- Al4Sb3Bi in No. 115: SevenNet-0+D3(BJ) (machine-learned potential) lowest q = 0 optical phonon frequency ν_opt (minus sign if imaginary) 45.23 cm⁻¹